Calculations on V_In close to the interface of Al₂O₃ and In-terminated InP(001) (interface 1 (Al₂O₃ on the upper cation-terminated (001) face of InP), 0.2 Å into InP, bonded to 3 O + 2 P) with HISS (remark: one site in one model; shallow levels aren't counted; the defect moves or rebonds away from this site; includes a wider rearrangement of the stack) yield a lowest-energy charge state with the Fermi level at the InP valence band edge of 3 e and a q(EF = E_CBM), InP of -3 e.